Q: What does HSE06@PBE give for a (110) slab of gallium nitride (GaN) (~8 Å thick)?
A: The EA is 4.05 eV.

Q: What does LDA give for a substitutional F impurity at the O site (FO) in anti-CdCl2-type cesium oxide [No. 166] (doped with 14.3% fluorine and biaxially strained by +2% in the (0001) plane) (remark: doubtful: it relaxed to a cell whose proportions differ from the given one's by over 8%)?
A: The net magnetic moment of the simulation cell (spin only) is 0.750 μB and the largest atomic spin magnetic moment is 0.068 μB.

Task: estimate the SCAN result for the (10-10) surface plane of Fe2P-type Pt2Ge [No. 189] (slab thickness = 17.6 Å) (remark: doubtful: it includes the strain energy of another functional's geometry).
Answer: surface energy γ 1.57 J/m²

Q: What does r²SCAN give for NbTa2Sb [No. 40]?
A: The E_form is -0.22 eV atom⁻¹.

Q: What does GGA-PBE give for Mg substituting for Ti (site 2 of 3) in ZrTi3Si4 [Pm] (1 in 12)?
A: The density of electronic states g(E) within roughly 0.4 eV on either side of the Fermi level is 0.447 states/eV per atom.

Task: estimate the MACE-MPA-0 (machine-learned potential) result for neutral interstitial O (O(i)) in hexagonal-diamond germanium [No. 194] (referenced to the elemental phases, 36 atoms per supercell, biaxial ε_∥ = +1.2% in (0001)).
Answer: formation energy -1.39 eV

Task: estimate the HSE06@PBE result for the (010) surface plane of SrBaF2I2 [No. 11] (slab thickness = 4.6 Å).
Answer: EA 1.61 eV

Q: What does GGA-PBE give for the (010) surface plane of La2KRbTe4 [No. 12] (slab thickness = 4.7 Å)?
A: The mean distance to the closest neighbouring atom is 3.205 Å, the film thickness measured between the outermost atomic centers is 2.877 Å and the min. internuclear distance is 3.068 Å.

Q: What does mBJ give for a neutral H interstitial in MgO [Pm-3n] (24-atom cell) (remark: doubtful)?
A: The net magnetic moment of the simulation cell (spin only) is 1 μB.

Task: estimate the PBE+D3(BJ) result for a neutral Te-on-In antisite defect (TeIn) in InSbSeTe2 [No. 160] (relative to the pure elements, supercell of 35 atoms) (remark: doubtful).
Answer: formation energy 1.09 eV

Task: estimate the GGA-PBE result for a substitutional S impurity at the As site (SAs) (site 2 of 2) in Ga7As4Sb3 [No. 146] (1-in-8 replacement).
Answer: a 11.14 Å, cell parameter along the c axis 10.34 Å, average bond length at the dopant site (4 nearest neighbors) 2.529 Å and relative change in mean atomic volume 0.292 %

Task: estimate the GGA-PBE result for vacancy-ordered double perovskite rubidium hexachlorotellurate.
Answer: a 10.48 Å
Experiment gives it a = 10.25 Å (K2PtCl6 type (J1_1)).

Q: What does LDA give for the (010) surface plane of NiCoB2 [No. 38] (slab thickness = 8.8 Å)?
A: The vacuum work function is 5.12 eV.

Q: What does GGA-PBEsol give for a substitutional As impurity at the Ge site (AsGe) (next to 2 Pb and 2 Si) in PbSi2Ge3 [No. 44] (dopant: As, 6.67%)?
A: The density of electronic states g(E) within roughly 0.4 eV on either side of the Fermi level is 0.160 states/eV per atom.

Q: What does PBE+D4 give for In2B [No. 58] (remark: doubtful: it includes the strain energy of another functional's geometry)?
A: The E_form is 0.60 eV atom⁻¹.

Task: estimate the GGA-PBE result for the (010) surface plane of Al2GaInP4 [No. 8] (slab thickness = 6.0 Å).
Answer: surface energy γ 0.80 J/m²

Q: What does SevenNet-0 (machine-learned potential) give for a neutral Si-on-Pt antisite defect (SiPt) in orthorhombic platinum silicide [No. 62] (32-atom supercell, Pt-rich conditions)?
A: The formation energy is 3.32 eV.

Q: What does SevenNet-l3i5 (machine-learned potential) give for PbSbAsO6 [P312]?
A: The K_0 is 99 GPa.

Task: estimate the MACE-MPA-0 (machine-learned potential) result for the (100) surface of PtPdGeSi [Pmn21] (5.4 Å film).
Answer: surface energy γ 1.21 J/m²

Q: What does MACE-MPA-0 (machine-learned potential) give for a sheet of NiPS3 [C2/m] (1 layer) (remark: not the ground state; doubtful: it includes the strain energy of another functional's geometry)?
A: The E_form is -0.21 eV atom⁻¹.

Task: estimate the LDA result for the (010) surface plane of TiHfGe2 [No. 38] (slab thickness = 5.7 Å).
Answer: vacuum work function 4.31 eV

Q: What does GGA-PBE give for the (010) surface plane of NbWO4 [No. 65] (slab thickness = 3.5 Å)?
A: The density of electronic states g(E) within roughly 0.2 eV on either side of the Fermi level is 0.565 states/eV per atom.

Q: What does PET-MAD-S 1.6 (machine-learned potential) give for MoHfN2 [No. 187]?
A: The average volume per atom is 10.9 Å^3/atom.

Q: What does r²SCAN+rVV10 give for a substitutional Br impurity at the Se site (BrSe) (site 2 of 2) in Mo2SSe2Te [No. 156] (dopant: Br, 25%)?
A: The calculated highest occupied to lowest unoccupied eigenvalue gap is 0.000 eV.